Computed values

Al10NbW [P312, no. 149] by DFT-PBEsol => volume 15.5 Å³/atom
O8SnTi3 [C2/m, no. 12], +1.2% isotropic strain within the (001) plane by PET-OMat-S (machine-learned potential) => energy relative to the unstrained cell 2.778 meV/atom, mean in-plane stress, positive in tension 3.347 GPa
Cu5NiSn2 [Amm2, no. 38], -3% biaxial strain parallel to (010), zero out-of-plane strain by DFT-PBEsol => density of states within about 0.2 eV of the Fermi level 0.375 states/eV per atom, mean in-plane stress, positive in tension -10.94 GPa
KMgAs [P4/nmm] by DFT-PBEsol => lowest optical phonon at the zone centre (negative if imaginary) 99.39 cm⁻¹